According to r²SCAN+rVV10 with HSE06 band edges, the NdAlO3 (0001)/hexagonal MoS2 (0001) heterointerface (remark: 4f levels left out) has a valence-band offset (NdAlO3 minus MoS2) of -1.81 eV and a conduction-band offset (NdAlO3 minus MoS2) of 2.42 eV.